Simulation summary

Within r2SCAN meta-GGA, KLiCa2F6 in Pmc21 is found to have an E$_{form}$ of -3.69 eV atom⁻¹.